First-principles data

With HISS+SOC, we obtain for Ti2TaNbAl10Hg2 in Pmm2, orthorhombic (close pair) a DOS within ~0.4 eV of E_F of 0.355 states/eV per atom.
Calculations on the (010) Pt3Ni4 surface in Immm, orthorhombic (5.4 Å film) with MACE-MPA-0 (machine-learned potential) yield a specific surface energy of 2.08 J m⁻².
With DFT (r2SCAN), we obtain for a neutral Ga monovacancy (next to 3 P and 1 Sb) in InGaPSb in Cm, monoclinic (36-atom cell) a mean outward relaxation of the nearest neighbours around the defect of -0.076 Å and a largest displacement magnitude among host-lattice atoms of 0.346 Å.
Calculations on the (100) surface of Mg5Se4Te in I-4m2 (6.4 Å film) with DFT (PBEsol) yield an E_vac − E_VBM of 5.42 eV.